[r²SCAN] Sr2Ni4SnAs3 [P-4m2]: mean Bader charge (Sr) = 1.37 e, mean Bader charge (Ni) = -0.18 e, mean Bader charge (Sn) = 0.16 e, mean Bader charge (As) = -0.72 e
[r²SCAN] GaTl₂F₈ [C2/m, No. 12]: mean Bader charge (Tl) = 1.76 e, mean Bader charge (Ga) = 2.20 e, mean Bader charge (F) = -0.72 e
[r²SCAN] GaPt₆Ca₂B [R3̄m, No. 166]: mean Bader charge (Ca) = 1.45 e, mean Bader charge (Pt) = -0.65 e, mean Bader charge (Ga) = 0.60 e, mean Bader charge (B) = 0.37 e
[r²SCAN] AlW₃Ta₄ [Pmmm, No. 47]: mean Bader charge (Ta) = 0.57 e, mean Bader charge (W) = -0.82 e, mean Bader charge (Al) = 0.18 e
[r²SCAN] IrLa₂Rb₂O₇ [R3̄c, No. 167]: mean Bader charge (Rb) = 0.84 e, mean Bader charge (La) = 2.14 e, mean Bader charge (Ir) = 2.22 e, mean Bader charge (O) = -1.17 e
[r²SCAN] Ga₅AuMg [P4/mmm, No. 123]: mean Bader charge (Mg) = 1.58 e, mean Bader charge (Au) = -1.07 e, mean Bader charge (Ga) = -0.10 e
[r²SCAN] SrCaMg4Pt2 [Amm2]: mean Bader charge (Sr) = 1.27 e, mean Bader charge (Ca) = 1.35 e, mean Bader charge (Mg) = 1.08 e, mean Bader charge (Pt) = -3.47 e
[r²SCAN] CeSbN [P4/nmm]: mean Bader charge (Ce) = 1.93 e, mean Bader charge (Sb) = -0.44 e, mean Bader charge (N) = -1.49 e
[r2SCAN+U] CuFe₃P₄O₁₆ [Pm, No. 6]: mean Bader charge (Cu) = 1.50 e, mean Bader charge (Fe) = 2.03 e, mean Bader charge (P) = 3.87 e, mean Bader charge (O) = -1.44 e
[r2SCAN+rVV10] C₁₁H₁₄AuCl₄NOS [P1̄, No. 2]: mean Bader charge (N) = -1.36 e, mean Bader charge (H) = 0.10 e, mean Bader charge (Au) = 0.84 e, mean Bader charge (C) = 0.13 e, mean Bader charge (O) = -1.11 e, mean Bader charge (S) = 0.47 e
[r²SCAN] HfSrK₂H₈ [I4̄, No. 82]: mean Bader charge (K) = 0.80 e, mean Bader charge (Sr) = 1.53 e, mean Bader charge (Hf) = 2.09 e, mean Bader charge (H) = -0.65 e
[r²SCAN] ZnCaSr₃ [C2/m, No. 12]: mean Bader charge (Sr) = 0.84 e, mean Bader charge (Ca) = -1.10 e, mean Bader charge (Zn) = -1.41 e